DFT results

Q: What does DFT-r2SCAN give for a C vacancy near the interface of SiO2 on 4H-SiC(1-100) (3.8 Å into the 4H-SiC from interface 2, at a site bonded to 4 Si) (remark: one site in one model; the same calculation in HSE06 missed its lab check)?
A: The Fermi level above the 4H-SiC VBM at which charge states +2 and +1 have equal formation energy is 0.97 eV, the Fermi level above the 4H-SiC VBM at which charge states +1 and 0 have equal formation energy is 1.24 eV, the Fermi level above the 4H-SiC VBM at which charge states 0 and -1 have equal formation energy is 2.25 eV and the Fermi level above the 4H-SiC VBM at which charge states -1 and -2 have equal formation energy is 2.31 eV.